First-principles data

Mo on the Al site at the (112)[1-10] symmetric tilt grain boundary in θ-CuAl2, solute on the Al site 0.9 Å away from the interface plane, boundary area of 0.83 nm² per solute atom / r²SCAN (remark: not checked against measurements) / energy of the segregated solute minus that of the solute on a substitutional site in bulk CuAl2 -0.74 eV